K3SeO4F (I4/mcm), +2.25% shear strain between [100] and [001]; r2SCAN; mean distance to the nearest neighbour: 2.118 Å; shortest distance from Se to its first shell of neighbours: 1.653 Å; longest distance from Se to its first shell of neighbours: 1.656 Å